{"compound": "vacant O site with chlorine introduced, located close to where amorphous Al₂O₃ meets the (001) face of bixbyite In₂O₃", "system": "located in bixbyite-type In₂O₃ at a distance of 7.3 Å from interface 1", "method": "HISS", "remark": "one site in one model; shallow levels aren't counted", "stable defect charge q over the entire band gap of bixbyite-type In₂O₃ [e]": 1}